With r²SCAN+D3(BJ), we obtain for Se₆Sn₂Ti (P3̄1m) a frequency of the lowest Γ-point optical mode (negative values denote imaginary frequencies) of -58.13 cm^-1.
Calculations on BeCa₂N₂ (I4/mmm) with r2SCAN yield a frequency of the lowest Γ-point optical mode (negative values denote imaginary frequencies) of 172.5 cm^-1, a mean high-frequency relative permittivity of 5.056 and an isotropically averaged refractive index n(λ → ∞) of 2.249.